- Cu₂SiS₃ in Imm2, No. 44: DFT (r2SCAN) volume 17.4 A^3/atom
- Ga₆Al₂As₃Sb₅ in Pm, No. 6, neutral Sb antisite on the Al site (next to 3 As and 1 Sb), 32-atom cell: DFT-LDA calculated occupied-unoccupied gap 0.000 eV
- (010) CdSiPAs surface in Cc, No. 9, 8.1 Å film: r2SCAN+D3(BJ) calculated band gap 1.03 eV
- (100) ScIn₂AlN₄ surface in I4̄, No. 82, 7.2 Å film: MS0 electron work function 5.34 eV
- NbAu₄ in I4/mmm, No. 139: HSEsol electronic density of states near the Fermi level (within about 0.2 eV) 0.384 states/eV per atom
- SbAsP₆ in R3, No. 146: DFT (r2SCAN) average electron effective mass 0.75 m₀
- CsRbCd₂P₂ in P3̄m1, No. 164, Sb substituting for P, 1 in 8: DFT (PBEsol) substitutional energy 0.10 eV
- CaRhP in P213, (001) surface, 12.3 Å film: DFT (r2SCAN) electronic density of states near the Fermi level (within about 0.2 eV) 0.464 states/eV per atom
- scheelite-type YVO₄, Sb substituting for Y, 1 in 4: hybrid DFT (HSE06) substitutional energy 7.62 eV
- Ta₅NbMo₆ in Immm, No. 71: DFT (r2SCAN) electronic density of states near the Fermi level (within about 0.4 eV) 0.739 states/eV per atom
- Ti₂SiAs₃ in P4̄m2, No. 115, neutral As vacancy (8-fold site), 48-atom cell, from the pure elements: optB88-vdW (remark: doubtful: it includes the strain energy of another functional's geometry) E_form 0.88 eV
- InAl4N5 in Imm2, neutral In vacancy, 50-atom cell, from the pure elements: SevenNet-0 (machine-learned potential) E_form 5.25 eV
- (112̄0) NaGdSe₂ surface in R3̄m, No. 166, 8.3 Å film: optPBE-vdW (remark: doubtful: it includes the strain energy of another functional's geometry) surface energy σ 0.80 J m⁻²
- NaTaN₂ in I4̄2d, No. 122: WC (remark: doubtful: it includes the strain energy of another functional's geometry) formation enthalpy -0.98 eV atom⁻¹
- ordered Sr₀.₅Ca₀.₅Bi₃ in P4/mmm, No. 123, In substituting for Bi (next to 8 Bi and 4 Sr), 1 in 24: LAK (remark: doubtful) electronic density of states near the Fermi level (within about 0.4 eV) 0.486 states/eV per atom
- Ca₂CoNiO₂ in I4̄2m, No. 121: hybrid DFT (HSE06) calculated band gap 0.00 eV
- IrWO₅ in Amm2, No. 38, N substituting for O (next to 2 Ir and 1 W), 1 in 20: vdW-DF2 (remark: doubtful: it includes the strain energy of another functional's geometry) substitutional energy 2.45 eV
- (100) CsGdTe₄ surface in P4/nbm, No. 125, 6.8 Å film: hybrid DFT (HSE06) magnetization M 1.17 μB/atom
- (100) CaCoMnGe₂ surface in I4̄m2, No. 119, 7.9 Å film: DFT (PBEsol) electronic density of states near the Fermi level (within about 0.2 eV) 0.611 states/eV per atom, degree of spin polarisation around E_F 1.58 %, largest local magnetic moment (spin contribution) 3.059 μ_B
- Cu₃Nb₂O₈ in P1̄, No. 2, Sc substituting for Cu (site 2 of 2), 16.7% Sc: DFT (r2SCAN) (remark: not the ground state) largest local magnetic moment (spin contribution) 0.657 μ_B
- (100) In₂GaTe₂Se surface in Imm2, No. 44, 6.3 Å film: hybrid DFT (HSE06) electron work function 4.70 eV
- HfPd2Cu in I4/mmm, (100) surface, 9.8 Å film: DFT (PBEsol) electronic density of states near the Fermi level (within about 0.2 eV) 0.701 states/eV per atom
- TaCu2Al in P4/mmm, (110) surface, 8.1 Å film: DFT (PBEsol) (remark: doubtful) electronic density of states near the Fermi level (within about 0.2 eV) 0.563 states/eV per atom
- (010) Sc₄NS surface in C2/m, No. 12, 5.0 Å film: BEEF-vdW electronic density of states near the Fermi level (within about 0.2 eV) 1.282 states/eV per atom